DFT results

[r2SCAN] PbTiF6 (space group Fm-3m), -3% uniaxial strain along [001]: ρ = 3.885 g/cc, mean nearest-neighbour distance = 1.923 Å, d_min(F–first shell) = 1.851 Å, longest center-to-vertex distance in the F coordination polyhedron = 1.872 Å, avg. transverse strain εT = 0.296 %
[PBEsol] Au1 Cu3 Y2 (space group P4mm): compression modulus = 98 GPa
[r2SCAN+SOC] Ba4SiP (space group P4/mmm): formation energy = -0.73 eV per atom
[PET-OMat-S (machine-learned potential)] Ga2 Mn1 (space group P6/mmm) (remark: doubtful: it relaxed to a cell whose proportions differ from the given one's by over 8%): elastic stiffness constant C11 = 77.18 GPa, elastic stiffness constant C12 = 115.7 GPa, elastic stiffness constant C13 = 39.37 GPa, elastic stiffness constant C33 = 151.5 GPa, elastic stiffness constant C44 = 17.91 GPa, frequency of the highest optical mode at Γ in the computed cell = 217.8 cm^-1
[PBEsol] Hf1 N3 Zr2 (space group Immm): resistivity ρ at 300 K = 12.2 μΩ-cm
[AM05] Nb1 Ru5 (space group P-62m): N(E) within ~0.2 eV of EF = 0.990 states/eV per atom
[rVV10] S2 Sb1 (space group C2/m) (remark: without LO-TO splitting): highest optical phonon frequency at Γ = 446 cm^-1
[WC] F4 Pt1 Zn1 (space group I-4): calculated lowest direct bandgap = 0.961 eV